CuNb$_2$, slab model of the (001) surface, thickness ≈ 9 Å, V substituted for the outermost Nb by HISS => average DOS within approximately ±0.2 eV of the Fermi level 0.371 states/eV per atom, degree of spin polarisation around E$_F$ -20.72 %, max. atomic spin moment m$_s$ 2.463 μB
PtTa [P4/mmm] by HSE => average DOS within approximately ±0.2 eV of the Fermi level 0.398 states/eV per atom, mean Fermi velocity ⟨v$_F$⟩ 8.084 10⁵ m/s